First-principles data

According to HSE, IrAgNa2F8 [No. 10] has a computed min. direct gap of 1.84 eV.
According to r²SCAN, strontium tantalum oxynitride (SrTaO2N) [No. 40] has a splitting of the top two valence bands of 0.67 eV.
At the HSE level, HgKP3O9 [No. 19] shows a computed min. direct gap of 5.06 eV, a computed energy gap including spin-orbit interaction of 4.91 eV and a computed smallest same-k valence-to-conduction gap with SOC of 4.99 eV.
At the r²SCAN level, Ga5Rh6Y [No. 65] shows a bulk modulus K of 184 GPa.
At the r²SCAN level, Mg3PdAg2 [P-3m1] shows an absorption cross section per particle volume (C_abs/V) for a small sphere immersed in water, 400 to 700 nm of 22 μm²/μm³ and an absorption cross section per particle volume (C_abs/V) for a small sphere immersed in water, 700 to 1350 nm of 1.4 μm²/μm³.
According to r²SCAN+rVV10 shifted to the HSE06 gap, C6H6S5 [No. 14] has an absorption threshold for vertical transitions at α = 1 μm⁻¹ of 2.91 eV, a computed onset–gap separation (E_onset − E_gap) of 0.07 eV, an absorption threshold for vertical transitions at α = 10 μm⁻¹ of 2.99 eV, a direct absorption coefficient at 589 nm of 0.00 per μm and a photovoltaic efficiency limit of a 0.5 μm film from direct optical transitions of 5.5 %.
According to r²SCAN+U, orthorhombic VGdO3 has an elastic constant C11 of 295 GPa, an elastic constant C12 of 133 GPa, an elastic constant C13 of 158 GPa, an elastic constant C22 of 333 GPa, an elastic constant C23 of 125 GPa and an elastic constant C33 of 288 GPa.
At the r²SCAN+rVV10 level, UBa2K2S6 [No. 12] shows a hole effective mass along the b axis of 1.3 m0, a valence-band hole effective mass at an angle of 6° to the reciprocal axis a* of 2.0 m0 and an effective hole mass along a direction tilted 6° from the c axis of 5.5 m0.
At the r²SCAN+U+rVV10 shifted to the HSE06 gap level, Mn4Co2CaO12 [No. 1] shows a refractive index along c* at a wavelength of 589 nm of 2.15, an index of refraction at 589 nm approximately perpendicular to the bc-plane of 2.56 and a refractive index for 589 nm light polarised at an angle of 7° to the b-axis of 2.57.
At the r²SCAN level, Pd2Ni2TiHf2As4 [No. 6] shows a formation energy per atom of -0.79 eV atom⁻¹.
According to r²SCAN+U, PdCu2Rb3F9 [No. 5] has an average Bader charge of Rb of 0.91 e, an average Bader charge of Cu of 1.42 e, an average Bader charge of Pd of 1.30 e and an average Bader charge of F of -0.76 e.
According to r²SCAN+rVV10, C7H3Br2NO5 [No. 14] has a mean Bader basin volume V_Bader of C of 8.4 Å^3, a mean Bader basin volume V_Bader of H of 2.8 Å^3, a mean Bader basin volume V_Bader of O of 15.6 Å^3, a mean Bader basin volume V_Bader of N of 6.8 Å^3 and a mean Bader basin volume V_Bader of Br of 34.7 Å^3.